First-principles data

[r²SCAN] AgGdSi (P-62m), substitutional Hf on the Gd site (Hf_Gd), 1 out of 9: ΔE_sub = 0.9 eV
[HSE06] MoSi2-type AlAu2, substitutional Co on the Al site (Co_Al), 1 out of 9: ΔE_sub = 0.6 eV
[r²SCAN+rVV10] GaMn3C (R-3m): density of states N(E) averaged over approximately EF ± 0.4 eV = 0.487 states/eV per atom, near-EF spin polarization = -32.74 %, highest spin moment of any atom = 3.138 μB [observed: GaMn3C (cubic, Pm-3m): ordered moment 1.8 μB (for Mn, 4.2 K)]
[HLE17] rh-indium sesquioxide(0001) surface, 9.7 Å thick film: ionization energy = 7.7 eV [observed: In2O3 (Ia-3): ionisation energy 8.15 eV]
[PET-OMAD-S (machine-learned potential)] Y3Sn7 (Cmmm), (100) surface, 4.4 Å film: surface energy per unit area = 0.8 J/m²
[HISS] copper germanium telluride (Cc): density of states N(E) averaged over approximately EF ± 0.4 eV = 0.013 states/eV per atom
[r²SCAN] Pd6Fe2V (Fmmm) (remark: doubtful): enthalpy of formation = -0.2 eV/atom
[HSE06] Sn3Au3In(0001) surface (R-3), 11.9 Å thick film: calculated band-gap energy = 0.0 eV
[HSE06] hexagonal lanthanum(III) oxide(10-11) surface, 5.9 Å thick film: calculated band-gap energy = 2.7 eV [observed: bulk La2O3 (hexagonal, P-3m1): band gap 5.8 eV]
[PBEsol] RhBaGe3(100) surface (I4mm), 4.5 Å thick film: density of states N(E) averaged over approximately EF ± 0.2 eV = 0.734 states/eV per atom
[PET-OMat-S (machine-learned potential)] Sr4Sb2N (I4/mmm): min. optical phonon freq. at Γ (imag. as negative) = 65.37 cm⁻¹
[r²SCAN+D3(BJ)+SOC] Ta3ZrC4 (I4/mmm), neutral Zr-on-Ta antisite (Zr_Ta) (site 2 of 2), 40-atom supercell, elemental reference states (remark: doubtful: it includes the strain energy of another functional's geometry): formation energy E_f = -1.0 eV